DFT results

compound, case, theory, remark, result
a-InGaZnO₄ (cooling rate 270 K/ps), "O atom (bonded to 2 Ga and 1 Zn; 3.79 Å from the defect) at an O vacancy (charge 0; the missing O was bonded to 2 In and 1 Ga; nearest metals Ga at 1.1 Å, In at 2.0 Å, In at 3.0 Å, Zn at 3.2 Å and In at 3.6 Å)", HSE06 on r²SCAN geometries, such values missed their lab check; a learned potential made the glass; includes a lasting rearrangement of the glass, ¹⁷O quadrupole coupling C_Q (eQV_zz/h) 5.21 MHz
amorphous 4:1:1 indium-gallium-zinc oxide, "O atom (bonded to 3 In; 3.46 Å from the defect) at an O vacancy (charge +2; the missing O was bonded to 3 In and 1 Zn; nearest metals In at 2.4 Å, In at 2.4 Å, In at 2.5 Å, Zn at 2.5 Å and Zn at 3.2 Å)", LAK on r²SCAN geometries, such values missed their lab check; a learned potential made the glass, ¹⁷O quadrupole coupling C_Q (eQV_zz/h) 6.11 MHz
amorphous 3:1:1 indium-gallium-zinc oxide, "O atom (bonded to 3 In and 1 Ga; 3.31 Å from the defect) at interstitial H (charge +1; as a hydroxyl; nearest metals Ga at 2.6 Å, In at 2.6 Å, In at 2.6 Å, In at 3.0 Å and Zn at 3.2 Å)", HSE06 on r²SCAN geometries, such values missed their lab check; a learned potential made the glass, ¹⁷O quadrupole coupling C_Q (eQV_zz/h) 2.35 MHz
amorphous 1:3:6 indium-gallium-zinc oxide, "O atom (bonded to 1 Ga and 3 Zn; 3.81 Å from the defect) at interstitial H (charge -1; as a hydroxyl; nearest metals Zn at 2.4 Å, Zn at 2.4 Å, In at 2.6 Å, Zn at 2.7 Å and Zn at 2.7 Å)", LAK on r²SCAN geometries, "such values missed their lab check; a learned potential made the glass; metals trap two of the electrons, and in HSE06 such forms are almost never as stable as charge +1", ¹⁷O quadrupole coupling C_Q (eQV_zz/h) -2.07 MHz
amorphous In-Zn-O with In:Zn = 1:3, "O atom (bonded to 3 In and 1 Zn at 2.15 to 2.17 Å), pristine structure from quench run 4", HSE06 on r²SCAN geometries, such values missed their lab check; a learned potential made the glass, ¹⁷O quadrupole coupling C_Q (eQV_zz/h) 1.86 MHz
amorphous 3:1:2 indium-gallium-zinc oxide, "O atom (bonded to 2 In and 1 Ga; 2.64 Å from the defect) at an O vacancy holding two H (charge +2; as one H on metal and a hydroxyl; the missing O was bonded to 2 In and 1 Ga; nearest metals Ga at 1.8 Å, In at 2.2 Å, In at 2.4 Å, Ga at 3.4 Å and Zn at 3.5 Å)", HSE06 on r²SCAN geometries, "such values missed their lab check; a learned potential made the glass; the sign means little, as η is near 1", ¹⁷O quadrupole coupling C_Q (eQV_zz/h) 5.37 MHz
non-crystalline Ga₂O₃, "O atom (bonded to 3 Ga; 3.54 Å from the defect) (the higher in coupling of 2 such) at interstitial H (charge +1; as a hydroxyl; nearest metals Ga at 2.4 Å, Ga at 2.5 Å, Ga at 2.8 Å, Ga at 3.3 Å and Ga at 3.3 Å)", LAK on r²SCAN geometries, such values missed their lab check; a learned potential made the glass; includes a lasting rearrangement of the glass, ¹⁷O quadrupole coupling C_Q (eQV_zz/h) 5.52 MHz
amorphous Ga-Zn-O with Ga:Zn = 2:1, "O atom (bonded to 2 Ga and 2 Zn at 1.90 to 2.09 Å), pristine structure from quench run 1", DFT-r2SCAN, such values missed their lab check; a learned potential made the glass, ¹⁷O quadrupole coupling C_Q (eQV_zz/h) 3.02 MHz; electric-field-gradient (EFG) asymmetry η 0.75
amorphous Ga-Zn-O with Ga:Zn = 5:1, "O atom (bonded to 4 Ga; to 3 Ga without the defect; 2.63 Å from the defect) at an O vacancy holding one H (charge +1; as H on metal; the missing O was bonded to 3 Ga; nearest metals Ga at 1.7 Å, Ga at 1.8 Å, Ga at 2.2 Å, Ga at 3.5 Å and Ga at 3.5 Å)", LAK on r²SCAN geometries, such values missed their lab check; a learned potential made the glass, ¹⁷O quadrupole coupling C_Q (eQV_zz/h) 2.75 MHz
amorphous In-Ga-Zn oxide (In:Ga:Zn = 1:1:4), "O atom (bonded to 1 In, 1 Ga and 1 Zn; to 1 In, 1 Ga and 2 Zn without the defect; 1.62 Å from the defect) at interstitial H (charge +1; as a hydroxyl; nearest metals Zn at 2.3 Å, Ga at 2.4 Å, Ga at 2.7 Å, Zn at 2.8 Å and Zn at 3.2 Å)", DFT-r2SCAN, such values missed their lab check; a learned potential made the glass; includes a lasting rearrangement of the glass, ¹⁷O quadrupole coupling C_Q (eQV_zz/h) -2.71 MHz; electric-field-gradient (EFG) asymmetry η 0.51
amorphous 10:1:1 indium-gallium-zinc oxide, "O atom (bonded to 4 In; 3.55 Å from the defect) at an O vacancy holding one H (charge -1; as H on metal; the missing O was bonded to 3 In; nearest metals Ga at 1.6 Å, In at 2.1 Å, In at 2.1 Å, In at 2.2 Å and In at 3.9 Å)", DFT-r2SCAN, "such values missed their lab check; a learned potential made the glass; it may ionize in a larger cell; metals trap two of the electrons, and in HSE06 such forms are almost never as stable as charge +1", ¹⁷O quadrupole coupling C_Q (eQV_zz/h) 2.51 MHz; electric-field-gradient (EFG) asymmetry η 0.23
amorphous 1:2:1 indium-gallium-zinc oxide, "O atom (bonded to 2 Ga and 1 Zn; 3.53 Å from the defect) at an O vacancy holding one H (charge -1; as H on metal; the missing O was bonded to 1 In, 1 Ga and 1 Zn; nearest metals Ga at 1.7 Å, In at 2.1 Å, Zn at 2.5 Å, Ga at 2.9 Å and Ga at 3.1 Å)", DFT-r2SCAN, "such values missed their lab check; a learned potential made the glass; it may ionize in a larger cell; metals trap two of the electrons, and in HSE06 such forms are almost never as stable as charge +1", ¹⁷O quadrupole coupling C_Q (eQV_zz/h) 5.08 MHz; electric-field-gradient (EFG) asymmetry η 0.70